Simulation summary

1. a-InGaZnO$_4$ at a low density of 5.53 g/cm³, O atom (of those within 4 Å) whose 1s level changes most at an O vacancy (charge +2): r2SCAN with a full core hole (remark: such values missed their lab check; a learned potential made the glass; some sites include a lasting rearrangement of the glass) arithmetic mean of the oxygen K-edge onsets of 33 sites (defined at 0.25 Mb, 1 eV spectral broadening, energy axis calibrated with the measured ZnO peak) 531.80 eV, O K-edge onset (σ = 0.25 Mb, 1 eV broadening, calibrated to expt. ZnO peak, min. of 33 sites) 530.36 eV, photon energy at which the O K-edge absorption cross-section rises to 0.25 Mb (highest of 33 sites, 1 eV broadening, calibrated on the experimental ZnO peak) 533.22 eV, 1σ spread in the O K-edge onset energy across 33 sites 0.72 eV, O K-edge absorption onset averaged over the 3 sites bonded to 1 Ga and 3 Zn (0.25 Mb threshold, 1 eV broadening, calibrated to the measured ZnO peak) 532.46 eV, O K-edge absorption onset averaged over the 5 sites bonded to 2 In and 1 Ga (0.25 Mb threshold, 1 eV broadening, calibrated to the measured ZnO peak) 531.36 eV